Simulation summary

YZrB4 (P6/mmm) by r2SCAN meta-GGA -> formation enthalpy -0.9 eV/atom